First-principles data

MACE-MPA-0 (machine-learned potential) run on Ni8Al3B in P422 finished: formation energy per atom = -0.21 eV per atom